{"compound": "bare Mo(110)", "system": "C atom (bonded to 3 H and C) of intact adsorbed HNEtMe, coverage 0.89 per nm²", "method": "r2SCAN+rVV10", "d_min(C–H) [Å]": 1.09, "maximum C–H bond length [Å]": 1.10, "bond distance R(C–C) [Å]": 1.51, "z − z(top heavy atom of the adsorbate-free surface) [Å]": 3.4}
{"compound": "4H-SiC", "space_group": "P63mc", "system": "Al on Si's site next to Mg on Si's site, 4H polytype, charge 0, spin 3/2, on the hexagonal site of Si and the quasi-cubic site of Si, about Cs symmetry, nucleus: Al with 4 C at 1.96 to 1.99 Å, part of the defect, 1.96 Å from the atom with the most spin", "method": "DD-PBE0 on HSE06 geometries", "aluminum-27 nuclear quadrupole coupling eQV_zz/h [MHz]": 4.55, "integrated spin magnetization in the atom's Voronoi volume [electrons]": 0.012}
{"compound": "second transition state for Si-N bond cleavage in the silicon nitride cluster model Si(OH)3-NHSi(NH2)3 by H3PO4 in water", "system": "3 further explicit waters, etchant at 1 mol/L, associative path; at this point: Si-N breaks", "method": "ωB97M-V/SMD//B3LYP-D4", "bond order (Wiberg) of the Si–N linkage to the departing fragment": 0.17, "intrinsic atomic orbital (IAO) charge on the Si center [e]": 1.89, "IAO charge on the leaving N [e]": -0.99}
{"compound": "m-zirconium oxide", "system": "Ir on the Zr site, charge -2, spin 1/2, about C1 symmetry, nucleus: Zr with 7 O at 2.06 to 2.29 Å and 1 Ir at 2.83 Å, 2.83 Å from the atom with the most spin", "method": "DD-PBE0 on HSE06 geometries", "remark": "not checked against measurements; this charge is never the stable one", "⁹¹Zr quadrupole coupling constant CQ [MHz]": -18.5}